When TiBi (P2₁3) is calculated with PET-OMAD-S (machine-learned potential), the longitudinal speed of sound in a polycrystal is 3.642 km/s, the transverse speed of sound in a polycrystal is 1.813 km/s and the elastic Debye temperature is 219.6 K. We ran MACE-MPA-0+D3(BJ) (machine-learned potential) on Li₉NTe₃ (Pm3̄m) and found that its longitudinal speed of sound in a polycrystal is 4.807 km/s, its transverse speed of sound in a polycrystal is 2.973 km/s and its elastic Debye temperature is 386.9 K. We ran rigid-ion Morse (force field) on Ba₆SnO₈ (Fm3̄m) and found that its longitudinal speed of sound in a polycrystal is 4.226 km/s, its transverse speed of sound in a polycrystal is 2.397 km/s and its elastic Debye temperature is 288.0 K. When manganese monogermanide (Pm3̄m) is calculated with DFT (PBEsol) (remark: doubtful: the cell is unstable against strain in DFT), the longitudinal speed of sound in a polycrystal is 5.271 km/s, the transverse speed of sound in a polycrystal is 2.152 km/s and the elastic Debye temperature is 315.8 K. We ran DFT (PBEsol) on Fe₂PtCoNi₄ (P4/mmm) and found that its longitudinal speed of sound in a polycrystal is 5.768 km/s, its transverse speed of sound in a polycrystal is 3.106 km/s and its elastic Debye temperature is 460.1 K. When ScMnPb (P4/nmm) is calculated with DFT (PBEsol), the longitudinal speed of sound in a polycrystal is 3.915 km/s, the transverse speed of sound in a polycrystal is 2.031 km/s and the elastic Debye temperature is 250.7 K. When V6NiSi (Pm-3) is calculated with SevenNet-l3i5 (machine-learned potential), the longitudinal speed of sound in a polycrystal is 6.354 km/s, the transverse speed of sound in a polycrystal is 2.960 km/s and the elastic Debye temperature is 424.3 K. When Nb₆AlPb (Pm3̄) is calculated with PET-MAD-S 1.6 (machine-learned potential), the longitudinal speed of sound in a polycrystal is 4.944 km/s, the transverse speed of sound in a polycrystal is 2.633 km/s and the elastic Debye temperature is 331.5 K. When Mn₃FeV₂Al₂ (Fmmm) is calculated with DFT (PBEsol) (remark: doubtful), the longitudinal speed of sound in a polycrystal is 7.455 km/s, the transverse speed of sound in a polycrystal is 4.256 km/s and the elastic Debye temperature is 620.8 K. When TiVO₄ (Pmc2₁) is calculated with DFT (PBEsol), the longitudinal speed of sound in a polycrystal is 6.116 km/s, the transverse speed of sound in a polycrystal is 3.589 km/s and the elastic Debye temperature is 534.9 K. We ran DFT (PBEsol) on Zr₃RuZn₂ (I4/mmm) (I4/mmm configuration, 67% heteroatomic pairs) and found that its longitudinal speed of sound in a polycrystal is 4.928 km/s, its transverse speed of sound in a polycrystal is 2.254 km/s and its elastic Debye temperature is 290.8 K. We ran MACE-MPA-0 (machine-learned potential) on ZrFeRhIn (F-43m) and found that its longitudinal speed of sound in a polycrystal is 4.819 km/s, its transverse speed of sound in a polycrystal is 2.468 km/s and its elastic Debye temperature is 321.6 K. We ran PET-OMat-S (machine-learned potential) on NbCo₃Te₄ (P4̄3m) and found that its longitudinal speed of sound in a polycrystal is 2.652 km/s, its transverse speed of sound in a polycrystal is 1.164 km/s and its elastic Debye temperature is 136.7 K. When TaNbWMo (F4̄3m) is calculated with SevenNet-l3i5 (machine-learned potential), the longitudinal speed of sound in a polycrystal is 4.656 km/s, the transverse speed of sound in a polycrystal is 1.822 km/s and the elastic Debye temperature is 238.9 K. We ran EAM (force field) on PtTi7 (Fm-3m) and found that its longitudinal speed of sound in a polycrystal is 4.897 km/s, its transverse speed of sound in a polycrystal is 2.264 km/s and its elastic Debye temperature is 293.1 K. We ran PET-OMat-S (machine-learned potential) on Ti6NiAl (Pm-3) and found that its longitudinal speed of sound in a polycrystal is 5.957 km/s, its transverse speed of sound in a polycrystal is 3.041 km/s and its elastic Debye temperature is 403.7 K. We ran MACE-MPA-0 (machine-learned potential) on TiPt4Cu (F-43m) (on the lattice of TiCo4Cu) and found that its longitudinal speed of sound in a polycrystal is 7.254 km/s, its transverse speed of sound in a polycrystal is 3.119 km/s and its elastic Debye temperature is 457.1 K. When TbPtAs (F4̄3m) is calculated with PET-OMat-S (machine-learned potential), the longitudinal speed of sound in a polycrystal is 3.797 km/s, the transverse speed of sound in a polycrystal is 1.886 km/s and the elastic Debye temperature is 224.0 K. We ran DFT (PBEsol) on MnPbSb2O8 (Cmmm) and found that its longitudinal speed of sound in a polycrystal is 5.576 km/s, its transverse speed of sound in a polycrystal is 2.957 km/s and its elastic Debye temperature is 423.2 K. When Y₂TeS (R3m) is calculated with HSE03, the longitudinal speed of sound in a polycrystal is 5.081 km/s, the transverse speed of sound in a polycrystal is 2.968 km/s and the elastic Debye temperature is 336.5 K. We ran MEAM (force field) on V₇Ni (Im3̄m) and found that its longitudinal speed of sound in a polycrystal is 6.296 km/s, its transverse speed of sound in a polycrystal is 3.149 km/s and its elastic Debye temperature is 444.7 K. When TiMo (Fd3̄m) is calculated with EAM (force field), the longitudinal speed of sound in a polycrystal is 5.944 km/s, the transverse speed of sound in a polycrystal is 3.157 km/s and the elastic Debye temperature is 411.2 K. We ran EAM (force field) on ZrMo₃ (Fm3̄m) (with the lattice vectors of TiMo₃) and found that its longitudinal speed of sound in a polycrystal is 6.552 km/s, its transverse speed of sound in a polycrystal is 3.317 km/s and its elastic Debye temperature is 439.0 K. When Ba6ZrO8 (Fm-3m) is calculated with SevenNet-l3i5 (machine-learned potential), the longitudinal speed of sound in a polycrystal is 4.821 km/s, the transverse speed of sound in a polycrystal is 2.723 km/s and the elastic Debye temperature is 323.5 K.